Computed values

At the r2SCAN+rVV10 level, C6H9BBr3P (space group P2_1/c) shows an E_above_hull of 176 meV atom⁻¹, an E_coh of 4.19 eV per atom and a ρ of 2.21 g/cc.
At the r2SCAN+rVV10 level, Bi2 In6 Rh1 (space group P-62m) shows a wavelength of the reflectance dip of 420 nm and a dip reflectance of 65 %.
According to r2SCAN+U, Ba2 Cr2 La1 O8 Ta1 (space group P4/mmm) has a dNN(Ta–O) of 1.96 Å, a dNN(Cr–O) of 2.01 Å, a dNN(La–O) of 2.57 Å and a dNN(Ba–O) of 2.86 Å.
According to HSE06, Ba2CuO2F2 (space group I4/mmm) has a theoretical Eg (direct) of 3.53 eV.
According to r2SCAN+rVV10, Eu1 Pb2 S3 (space group P-3m1) has an ε1 at 633 nm of 9.6 and an optical dielectric constant (imaginary part, 633 nm) of 2.4.
According to r²SCAN, ordered Ta0.75Nb0.25 (space group P4/mmm) has an Im ε_inter at ħω = 3 eV of 17 and an Im ε_inter at ħω = 5 eV of 17.
According to r²SCAN, Hf2Co3Ni (space group R-3m) has a reflectivity at 450 nm of 57 %, a reflectivity at 550 nm of 61 %, a reflectivity at 633 nm of 62 % and a reflectivity at 650 nm of 62 %.
At the r²SCAN level, Mg12 Rh1 Zn6 (space group R-3) shows an elastic modulus c15 of 11.4 GPa.